Calculated properties

When a neutral rhodium antisite on the cobalt site (Rh_Co) in tetragonal Rh2CoAl4 (P4/mmm) (28-atom host supercell) is calculated with AM05, the DOS near EF (about ±0.4 eV) is 0.442 states/eV per atom. When aluminum substituting for zinc (Al_Zn) in rhombohedral Mg5Zn (R32) (site fraction 1/8) is calculated with r2SCAN+SOC, the DOS near EF (about ±0.4 eV) is 0.318 states/eV per atom.